As measured, In2O3 (cubic, Ia-3) has a bulk modulus of 194.24 GPa. With r2SCAN+rVV10, we obtain for orthorhombic indium(III) oxide (In2O3) (Pna2_1, orthorhombic) a bulk modulus B of 141 GPa. Calculations on heterogenite-2H (cobalt oxyhydroxide) (face: (0 0 1)) with r2SCAN+rVV10 yield a proportion of the equilibrium crystal habit covered by {0001} faces of 49 %. With r2SCAN+rVV10, we obtain for GdGe15Te31I (P1) a bulk modulus B of 18 GPa. Calculations on tetragonal Al2BaSe4 (I-4, tetragonal) with r2SCAN+rVV10 yield a modulus of rigidity of 16 GPa and an E-modulus of 42 GPa. Calculations on trigonal Nb6O11Si2 (P-3m1, trigonal) (ion: Cu, by: interstitial, directions: 1) with r2SCAN (on a learned potential's structures, which DFT didn't relax again where its forces were small, with any size correction from that potential's own relaxations) yield a copper interstitial migration energy along the most favorable pathway of 3.64 eV. With r²SCAN, we obtain for Sr3Lu4O9 (R32) a volume of 15.3 Å3/atom. With r²SCAN, we obtain for the (001) surface of SmRh2Si2 (I4/mmm) a surface energy per unit area of 1.60 J/m². With HSE, we obtain for triclinic F2MoO4Sn (P-1, triclinic) a calculated band gap of 4.31 eV.